gas-phase reaction SiCl3OH → SiCl2O + HCl
functional: ωB97M-V
magnitude of the transition state's imaginary frequency: 246 cm-1
Si-Cl distance in the transition state (breaking bond): 2.545 Å
O-H distance in the transition state (breaking bond): 1.791 Å
Cl-H distance in the transition state (forming bond): 1.337 Å

gas-phase reaction V(NEtMe)4 + NH3 → V(NH2)(NEtMe)3 + HNEtMe
functional: PBE0-D3(BJ)
magnitude of the transition state's imaginary frequency: 1179 cm-1
N-H distance in the transition state (breaking bond): 1.307 Å
V-N distance in the transition state (breaking bond): 2.124 Å
N-H distance in the transition state (forming bond): 1.247 Å
V-N distance in the transition state (forming bond): 2.187 Å

gas-phase reaction MoHCl4 → MoCl3 + HCl
functional: PBE0-D3(BJ)
magnitude of the transition state's imaginary frequency: 509 cm-1
Mo-H distance in the transition state (breaking bond): 2.242 Å
Mo-Cl distance in the transition state (breaking bond): 2.656 Å
Cl-H distance in the transition state (forming bond): 1.326 Å

the gas-phase reaction SnH3(iPr) → SnH4 + propene
functional: PBE0-D3(BJ)
magnitude of the transition state's imaginary frequency: 1126 cm-1
C-H distance in the transition state (breaking bond): 1.728 Å
Sn-C distance in the transition state (breaking bond): 2.449 Å
Sn-H distance in the transition state (forming bond): 1.939 Å